When silicon dangling bond with two Si neighbors and one O neighbor, near the interface between Si(001) and HfSiO4 (0.6 Å into the Si from interface 2, the lower (001) face of Si against HfSiO4, total charge +1, reaction: Si-H + H on an anion → bare Si + H2) is calculated with HISS (remark: one path at one site in one model; the same calculation in HSE06 missed its lab check), the transition-state energy E_TS referenced to an isolated neutral DB, H2(g) and a hole at the silicon valence band edge is -0.31 eV and the E_FS relative to isolated DB⁰ + H2(g) + h⁺ at the Si VBM is -0.41 eV. We ran HISS on a silicon dangling bond back-bonded to three silicon atoms near the interface of SiO2 with Si(001) (model #3) (0.8 Å into the Si from interface 2, total charge +1, reaction: Si-H + H on an anion → bare Si + H2) (remark: one path at one site in one model; the H2 is bound to the site; the same calculation in HSE06 missed its lab check) and found that its transition-state energy E_TS referenced to an isolated neutral DB, H2(g) and a hole at the silicon valence band edge is 0.26 eV and its E_FS relative to isolated DB⁰ + H2(g) + h⁺ at the Si VBM is -0.05 eV.